Within RPBE, Zr2Ge3(001) surface (Pmmn) (slab: large) is found to have an adsorption energy of H by RPBE of -0.03 eV, an adsorption energy of OH by RPBE of 0.16 eV and an adsorption energy of H less that of OH by RPBE of -0.19 eV. NbMoSi4(110) surface (P4/mmm) (slab: large) was studied in RPBE, where its adsorption energy of H by RPBE equals -0.15 eV, its adsorption energy of S by RPBE equals -1.99 eV and its adsorption energy of H less that of S by RPBE equals 1.85 eV.